First-principles data

MgPt9Zn2 (P4/mmm); r2SCAN meta-GGA; ΔHf -0.5 eV atom⁻¹
tetragonal Ti2PdZn5 (I4/mmm); r2SCAN meta-GGA; ΔHf -0.3 eV atom⁻¹
cubic Ba4TiNb3O12 (Im-3m); r2SCAN+U; ΔHf -3.3 eV atom⁻¹
YbAu3 (Pmmn); r2SCAN meta-GGA; ΔHf -0.7 eV atom⁻¹
orthorhombic La2CoSi (Amm2); r2SCAN meta-GGA; ΔHf -0.4 eV atom⁻¹
monoclinic K3PaPu2Se6 (C2/m); r2SCAN+rVV10; ΔHf -1.8 eV atom⁻¹
rhombohedral Cs5K3I8 (R-3m); r2SCAN+rVV10; ΔHf -1.7 eV atom⁻¹
triclinic PtInF6 (P-1); r2SCAN meta-GGA; ΔHf -2.0 eV atom⁻¹
rhombohedral cesium strontium fluoride (R-3c); r2SCAN meta-GGA; ΔHf -3.7 eV atom⁻¹
triclinic C8H13NO3 (P-1); r2SCAN+rVV10; ΔHf -0.3 eV atom⁻¹
monoclinic Li2Pb2CuB4O10 (C2/c); r2SCAN+U; ΔHf -2.2 eV atom⁻¹
tetragonal Y2RhIr4Ge3 (P-4m2); r2SCAN meta-GGA; ΔHf -0.8 eV atom⁻¹